With GGA-PBEsol, we obtain for CdS [P63mc] (at 1.5 GPa) a ΔV/V of -2.283 %. With GGA-PBEsol, we obtain for Ti2PtPdGa2 [P-6m2] (at 4 GPa) a ΔV/V of -2.306 %. Calculations on TiMoSi2C4 [P3m1, #156] (external pressure of 16 GPa) with r²SCAN yield a ΔV/V of -6.598 %. Calculations on 1T-hafnium(IV) sulfide (external pressure of 2 GPa) with HSE06+D3 yield a ΔV/V of -6.549 %.